Simulation summary

low-cristobalite SiO₂ (101) facet terminated by single silanols at 4.9/nm², surface O atom (bonded to Si, and to Si of the adsorbate; 0.1 Å above the adsorbate-free surface's top heavy atom) beside the adsorbed product of the step O-H* + SiMe3(OEt) → O-SiMe2(OEt)* + CH4, surface coverage 0.61 nm⁻²; r2SCAN on r2SCAN+rVV10 geometries (remark: the product may have lower forms); ground-state q_Bader(O): -1.63 e; Bader charge of O with the core hole (hole charge included): -0.90 e
gaseous Ga(OiPr)2, name: diisopropoxogallium; B2GP-PLYP-D3(BJ)//ωB97X-D3(BJ) (remark: not checked against measurements); ionization energy without geometry relaxation: 7.66 eV; adiabatic ionization energy: 6.79 eV; EA_vert: 1.39 eV; electron affinity (adiabatic): 2.25 eV; anion vertical detachment energy: 2.74 eV
S at the coincidence interface of Rh(111) with bcc Ta(110), one solute atom per 0.75 nm², matched at 6:5 surface cells, rotated by 19.5°, Ta strained by -0.4% and -2.4%; RPBE (remark: the same calculation in r2SCAN missed its lab check; an idealized interface, with no sites tried inside the Ta; the conductor would break within itself first); solute-induced change in the work of separation per solute atom in the Rice-Wang model, solute on the Ta side after fracture (negative = embrittling): -3.51 eV
IrAl [Pm-3m], missing aluminum atom; PBEsol + dilute-defect thermodynamics (remark: not checked against measurements; may not be converged with the cell's size; defects are too plentiful for the dilute model); E_f,eff (low T, stoichiometric composition): 0.08 eV
Ge-doped InGaZnO₄ (R3m, 25% of Zn sites substituted, 3.1×10²¹ cm⁻³), ordered uncharged dopants in a crystal with separate gallium and zinc layers, r2SCAN-optimized lattice of the undoped material, spin-orbit effects ignored; HSE06 on r2SCAN geometries (remark: not checked against measurements); cell volume times rms matrix element of the dopant potential between conduction states separated by 1.12 Å⁻¹ and lying 2.69 eV from the band edge: 67 eV Å³
IGZO [R3m], iron-on-indium substitution, 1 × 10²⁰ neutral defects per cm³, each with 5 unpaired electrons, ordered configuration, averaged over crystal directions; HSE06 (partly with r2SCAN force constants) + T-matrix and Boltzmann transport (remark: the same calculation in r2SCAN missed its lab check; leaves out scattering by the defect's spin or reorientation; the real, disordered material conducts heat much less well); phononic thermal conductivity kph at 200 K: 41.2 W/(m K); phononic thermal conductivity kph at 400 K: 17.1 W/(m K); phononic thermal conductivity kph at 600 K: 10.8 W/(m K)
O-deficient site (V_O) with 2 H added, close to the a-SiO₂/a-InGaZnO₄ interface, distance from interface 1 into the amorphous SiO₂: 1.6 Å; r2SCAN meta-GGA (remark: one site in one model; the passivant doesn't stay bonded at the defect; includes a wider rearrangement of the stack; its depth differs with its charge; the same calculation in HSE06 missed its lab check); defect level (+4/+2) above EV of a-InGaZnO₄: 1.38 eV
H⁻ + Ru(CO)₂⁺ ion-pair channel of gas-phase RuH(CO)₂ under electron impact; PBE0-D3(BJ)//ωB97X-D3(BJ) (remark: not checked against measurements); thermochemical reaction threshold ΔE(0 K): 9.51 eV
Ir-for-Pd substitution in amorphous Pd₈₀Si₂₀, avg. over sites; r2SCAN meta-GGA (remark: not checked against measurements; a learned potential made the glass; other atoms move most in some hops; some hops don't start from their lowest state; sites were chosen for an easy hop of the host's atom); energy barrier for hopping into an adjacent Pd vacancy: 0.32 eV
Ir/α-MoO₃(010) (single adatom, clean surface), unreacted with the surface; HSE06+D3(BJ)//r2SCAN+rVV10 (remark: the same calculation in r2SCAN+rVV10 missed its lab check; the program warned about an electronic state); Eb = E_slab + E_atom − E_slab+atom: 3.88 eV
bare Ru(0001), (cyclopentadienyl)tris(dimethylamido)hafnium adsorbed on a full inhibitor layer of ethanol (bound by EtOH → C2H5O* + ½ H2; 5.7 per nm²), 1.57 nm² cell, gas at 10 Pa; transition-state theory on optB88-vdW//r2SCAN+rVV10 (remark: not checked against measurements; with estimated vibrations); log10 θeq of the intact molecule at 250 °C, neglecting reactions: -8.2
the gas-phase reaction CoCp2 → Co + [CH]1[CH][CH][CH]([CH]2[CH][CH][CH][CH]2)[CH]1; PBE0-D3(BJ) (remark: the same calculation in ωB97M-V missed its lab check on main-group barriers; the saddle lies below the separated products; a ground state's spin is unsure; a bond opens before this saddle, over an unknown barrier; the products need a change of spin); ΔH‡(298 K), single step: 271.8 kJ/mol; activation entropy at 298 K and 1 bar (one step): -2 J/(mol K)
IrSi [Pnma], N trapped at a vacancy of Si, N next to 4 Ir, host Ir displaced off the lattice sites; r2SCAN meta-GGA; N Bader charge: -0.83 e; N Bader volume: 8.5 Å^3
bare GaN(10-10), Cl atom (in Cl2MoO2; bonded to Mo, and to Ga of the surface) of reacted MoO2Cl2 (split into ClMoO2 (on Ga and N) and Cl (on Ga)), coverage 1.01 per nm²; r2SCAN+rVV10 (remark: other products may be lower); d(Cl–Mo): 2.89 Å; d(Cl–Ga_surf): 2.21 Å; vertical distance above the highest heavy atom of the adsorbate-free surface: 2.2 Å
a-InGaZnO (In:Ga:Zn = 1:2:1), O atom (bonded to 2 In, 1 Ga and 1 Zn at 1.99 to 2.22 Å), pristine structure from quench run 4; HSE06 on r2SCAN geometries (remark: such values missed their lab check; a learned potential made the glass); ¹⁷O quadrupolar coupling constant C_Q: -2.14 MHz
an O vacancy near the interface of SiO2 on Si3N4, 4.1 Å into the amorphous SiO2 from interface 2, at a site bonded to 2 Si, Fermi level at the VBM of amorphous Si3N4, against O2 molecules; r2SCAN meta-GGA (remark: one site in one model; not checked against measurements); defect formation energy E_f for q = +1: 5.26 eV; defect formation energy E_f for q = 0: 6.65 eV
4H-SiC (P63mc) with P on 6.25% of the C sites (3.0×10²¹ cm⁻³), periodic array of neutral dopants, site beside 4 Si (hexagonal), at the undoped r2SCAN lattice, site symmetry 3m, no spin-orbit coupling; r2SCAN meta-GGA (remark: not checked against measurements; another form is close in energy, and other methods may prefer it; its carriers are neither clearly free nor bound); doping-induced valence band edge shift (aligned at the host cores): 0.325 eV; Bloch character retained by the valence band edge: 63 %; proportion of the VBM wavefunction residing on P: 27 %
the gas-phase ion-pair formation e⁻ + RuF2Cl2 → RuFCl2⁺ + F⁻ + e⁻; CCSD(T)//ωB97X-D3(BJ) (remark: not checked against measurements; some of this molecule's thresholds have a large triples correction; a ground state's spin is unsure); thermochemical reaction threshold ΔE(0 K): 9.62 eV
bare Co(0001), reaction Ru(EtCp)2 → Ru(EtCp)* + EtCp* (Ru(EtCp)2 = bis(ethylcyclopentadienyl)ruthenium), 0.84 nm² cell; optB88-vdW//r2SCAN+rVV10 (remark: not checked against measurements); adsorbed-product state energy with respect to the isolated reactants (with annealing of the surface): -2.02 eV
rutile germanium(IV) oxide, aluminum-on-germanium substitution, charge 0, spin 1/2, about Cs symmetry, nucleus: O with 3 Ge at 1.87 to 1.93 Å, 2.65 Å from the atom with the most spin, mean of 2 alike; DD-PBE0 on HSE06 geometries; isotropic hyperfine parameter a for ¹⁷O: -1.47 MHz; A_dip(¹⁷O) (A∥ = A_iso + 2A_dip): -3.89 MHz; ¹⁷O NQCC: 7.57 MHz; atomic spin population (Voronoi partitioning): 0.018 electrons
zinc- and niobium-codoped wurtzite GaN, with 25% and 12.5% of cation sites occupied, respectively, zero stress, single Ga₃₀Zn₁₂Nb₆N₄₈ SQS, homogeneous polarization switching via the nonpolar h-BN-like phase; r2SCAN meta-GGA (remark: not checked against measurements); polarization switching barrier: 285.2 meV per formula unit; energy of the switched state referenced to the as-built state, dopants staying on the same sites: -2.6 meV per formula unit; spontaneous polarization Ps (half the switched charge along c): 128.1 μC/cm2
beta-Ga2O3 [C2/m], interstitial C, in its lowest form at each charge; HSE06 hybrid DFT (remark: not checked against measurements); algebraically smallest eigenvalue of Pij, the elastic dipole tensor, in the +2 charge state with EF at the valence-band edge (positive if the crystal expands): 3.7 eV; middle eigenvalue of the elastic dipole tensor, charge state +2, EF at the valence band maximum (positive for lattice expansion): 12.8 eV; highest principal component of the elastic dipole tensor, P_max (charge state +2, Fermi level at the valence band maximum, positive for expansion of the host): 28.5 eV
gas-phase dipolar dissociation e⁻ + Co(CO)₂(NO)(PH₃) → Co(CO)(NO)(PH₃)⁻ + CO⁺ + e⁻; B2GP-PLYP-D3(BJ)//ωB97X-D3(BJ) (remark: not checked against measurements); thermochemical reaction threshold ΔE(0 K): 14.69 eV
T-phase (P42/nmc) Hf₀.₅Zr₀.₅O₂ (100) film with 12 layers of metal ions and vacuum on both sides, indexed with a = 3.6 Å, b = 3.6 Å, c = 5.2 Å, alternating Hf/Zr layers, no adsorbates; r2SCAN+rVV10 (remark: not checked against measurements; it may have no barrier to the lower form; only metastable); avg. cation Bader charge, cation layer no. 1 from higher-vacuum-level surface: 2.61 e; avg. cation Bader charge, cation layer no. 2 from higher-vacuum-level surface: 2.65 e; avg. cation Bader charge, cation layer no. 3 from higher-vacuum-level surface: 2.68 e; avg. cation Bader charge, cation layer no. 4 from higher-vacuum-level surface: 2.68 e; avg. cation Bader charge, cation layer no. 5 from higher-vacuum-level surface: 2.68 e; avg. cation Bader charge, cation layer no. 6 from higher-vacuum-level surface: 2.68 e
antipolar orthorhombic (Pbca) Hf0.5Zr0.5O2 with Al on 12.5% of the cation sites, Si on 6.25% of the cation sites and compensating vacancies on 3.12% of the O sites, stress-free, one quasi-random Hf13Zr13Al4Si2O62 cell; r2SCAN+rVV10; average effective coordination number of Al: 5.1; average first-shell bond length of Al: 1.901 Å; average effective coordination number of Hf: 6.7; average first-shell bond length of Hf: 2.128 Å; average effective coordination number of Zr: 6.4; average first-shell bond length of Zr: 2.132 Å
e + MoI₅ → I + MoI₄+ + 2e (dissociative ionization, gas phase); CCSD(T)//ωB97X-D3(BJ) (remark: not checked against measurements; some of this molecule's thresholds have a large triples correction); thermochemical reaction threshold ΔE(0 K): 8.48 eV
a-InGaZnO (In:Ga:Zn = 10:1:1), O atom (bonded to 4 In; 3.82 Å from the defect) at an O vacancy holding one H (charge +1; as H on metal; the missing O was bonded to 3 In; nearest metals In at 1.9 Å, In at 2.2 Å, In at 2.8 Å, In at 3.3 Å and In at 3.6 Å); r2SCAN meta-GGA (remark: not checked against measurements; a learned potential made the glass; without the cell's charged background, about 0.2 eV higher per unit of positive charge; with the core hole its sign may differ); initial-state contribution to the O 1s binding energy shift from the average over O atoms in the defect-free film: -0.13 eV; O 1s binding energy shift without final-state effects, relative to the same atom in the absence of the defect: 0.09 eV
diamond-cubic germanium, hydrogen interstitial paired with carbon on a lattice site, at the measured lattice, charge -1, atom: C with 1 H at 1.10 Å and 3 Ge at 2.05 Å, part of the defect; r2SCAN ΔSCF (remark: such values missed their lab check; one k-point can split like atoms by about 0.3 eV); C 1s XPS chemical shift vs. C on the Ge site (q = 0): -0.73 eV; C 1s initial-state CLS vs. C_Ge (q = 0): -1.02 eV; C 1s XPS shift due to final-state effects (referenced to carbon substituting for germanium in the 0 charge state): 0.29 eV
the gas-phase reaction Si(CH3)3(N(CH3)2) + cyclo[OSiH2OSiH2OSiH2] → Si(CH3)3(OSiH2OSiH2OSiH2N(CH3)2), second reactant: a molecular model of a siloxane ring of three Si; surface modeled: silica; PBE0-D3(BJ)//ωB97X-D3(BJ) (remark: not checked against measurements); ΔHr(T = 298 K): -54.3 kJ/mol
In interstitial in hydrogenated amorphous silicon carbonitride (a-SiCN:H, 39 at.% H), q = +1, EF = Eg/2 above the VBM, average of the lowest-energy sites of all cells; HSE06 on r2SCAN geometries (remark: not checked against measurements; the glass is a bond-switching model; the glass settled further in some cells); solution energy relative to a free In atom: -0.87 eV
diamond cubic Si [Fd-3m], As on Si's site next to interstitial C, charge 0, spin 1/2, about Cs symmetry, nucleus: Si with 1 C at 1.85 Å and 3 Si at 2.35 to 2.44 Å, 1.85 Å from the atom with the most spin; HSE06 hybrid DFT (remark: sensitive to the k-mesh); atomic spin population (Voronoi partitioning): 0.006 electrons; spin-up minus spin-down s occupation in the atom's PAW sphere: -0.004 electrons; spin-up minus spin-down p occupation in the atom's PAW sphere: -0.013 electrons; atomic d spin population ρd (PAW sphere): 0.012 electrons
Ru₂Al₃ [I4/mmm], fluorine diffusing interstitially, fast-diffusion direction, which lies in the (001) plane, HF/H₂ atmosphere at 1 bar per gas, dilute-limit model excluding compound formation; r2SCAN+rVV10 + harmonic transition-state theory on rescaled r2SCAN geometries and vibrations (remark: not checked against measurements; the barrier differs much at the rougher settings that chose the path); log₁₀[Φ/(atoms m⁻¹ s⁻¹)] at 100 °C: -23.2; log₁₀[Φ/(atoms m⁻¹ s⁻¹)] at 400 °C: -5.1; log₁₀[Φ/(atoms m⁻¹ s⁻¹)] at 800 °C: 3.5